Zr3ScN [Pm-3m], neutral Va(N) defect / r2SCAN meta-GGA / total magnetic moment change ΔM upon vacancy formation: 0.00 μ_B